IrRhO<sub>4</sub> (#14) (wavelength: 633, thickness: 200) was studied in DFT-PBEsol, where its b* (yellowness/blueness) equals -9, its metric chroma (C*) equals 9, its solar-weighted absorptance of a planar surface equals 61 %, its daylight transmittance at a film thickness of 200 nm equals 1 %, its spectral bandwidth of optical hyperbolicity equals 0.00 eV and its 633 nm reflectivity contrast between light polarizations equals 6 points.
BaHg2In6 (P4/mmm) (wavelength: 633, thickness: 10) was studied in DFT-PBEsol, where its b* (yellowness/blueness) equals -1, its metric chroma (C*) equals 1, its solar-weighted absorptance of a planar surface equals 18 %, its daylight transmittance at a film thickness of 10 nm equals 17 %, its spectral bandwidth of optical hyperbolicity equals 0.00 eV and its 633 nm reflectivity contrast between light polarizations equals 9 points.
Within DFT-PBEsol, Zr<sub>3</sub>P<sub>2</sub>Te (#194) (wavelength: 633, thickness: 10) is found to have a b* (yellowness/blueness) of 14, a metric chroma (C*) of 16, a solar-weighted absorptance of a planar surface of 38 %, a daylight transmittance at a film thickness of 10 nm of 38 %, a spectral bandwidth of optical hyperbolicity of 0.00 eV and a 633 nm reflectivity contrast between light polarizations of 6 points.
Ac<sub>2</sub>La<sub>4</sub>B<sub>2</sub>N<sub>7</sub> (#12) (wavelength: 633, thickness: 10) was studied in r2SCAN+rVV10, where its b* (yellowness/blueness) equals -3, its metric chroma (C*) equals 3, its solar-weighted absorptance of a planar surface equals 73 %, its daylight transmittance at a film thickness of 10 nm equals 65 %, its spectral bandwidth of optical hyperbolicity equals 0.38 eV and its 633 nm reflectivity contrast between light polarizations equals 4 points.
Hf<sub>2</sub>ZnN<sub>3</sub> (#160) (wavelength: 633, thickness: 10) was studied in DFT-PBEsol, where its b* (yellowness/blueness) equals 2, its metric chroma (C*) equals 11, its solar-weighted absorptance of a planar surface equals 58 %, its daylight transmittance at a film thickness of 10 nm equals 35 %, its spectral bandwidth of optical hyperbolicity equals 0.88 eV and its 633 nm reflectivity contrast between light polarizations equals 26 points.
ZrSCl (#59) (wavelength: 633, thickness: 10) was studied in DFT-PBEsol, where its b* (yellowness/blueness) equals 0.00, its metric chroma (C*) equals 24, its solar-weighted absorptance of a planar surface equals 57 %, its daylight transmittance at a film thickness of 10 nm equals 86 %, its spectral bandwidth of optical hyperbolicity equals 1.85 eV and its 633 nm reflectivity contrast between light polarizations equals 71 points.
MoSi (#129) (wavelength: 633, thickness: 10) was studied in DFT-PBEsol, where its b* (yellowness/blueness) equals 4, its metric chroma (C*) equals 4, its solar-weighted absorptance of a planar surface equals 45 %, its daylight transmittance at a film thickness of 10 nm equals 17 %, its spectral bandwidth of optical hyperbolicity equals 0.00 eV and its 633 nm reflectivity contrast between light polarizations equals 16 points.
Ga<sub>3</sub>In<sub>4</sub>Se<sub>3</sub> (#147) (wavelength: 633, thickness: 10) was studied in r2SCAN+rVV10, where its b* (yellowness/blueness) equals 16, its metric chroma (C*) equals 17, its solar-weighted absorptance of a planar surface equals 31 %, its daylight transmittance at a film thickness of 10 nm equals 34 %, its spectral bandwidth of optical hyperbolicity equals 0.33 eV and its 633 nm reflectivity contrast between light polarizations equals 33 points.